When HfZr2VO8 [Pmm2] is calculated with DFT-PBE, the net magnetic moment μ is 0.08 μ_B/atom.
When Hf$_{2}$ZrS$_{4}$Se$_{2}$ [P3m1] is calculated with PET-OMat-S+D3(BJ) (machine-learned potential) (remark: without LO-TO splitting), the top zone-centre optical mode is 336 cm-1.
We ran HSE06@PBE on BiNaSe$_{2}$ [R$\bar{3}$m] and found that its theoretical minimum direct band gap is 1.798 eV.
When ordered AlAs$_{0.25}$P$_{0.75}$ [P$\bar{4}$3m] is calculated with PET-MAD-S 1.6 (machine-learned potential), the ΔE$_{f}$ is -0.70 eV/atom.
When ordered ZnS$_{0.5}$Se$_{0.5}$ [P3m1] is calculated with B3LYP, the theoretical electronic band gap is 3.05 eV.
When hexagonal InGaO3 [P63/mmc] is calculated with DFT-PBE, the m$_{e}$* is 0.20 m0.
We ran DFT (LDA) on TiZnO$_{2}$Cl$_{2}$ [Pmm2] (remark: doubtful) and found that its reciprocal of the direction-averaged inverse hole effective mass is 2.282 m0.
When Cr$_{2}$BiAgO$_{8}$ [I$\bar{4}$] (+3.6% shear strain between [100] and [001]) is calculated with PET-MAD-S 1.6 (machine-learned potential), the strain energy per atom is 0.659 meV atom⁻¹ and the shear stress is 0.696 GPa.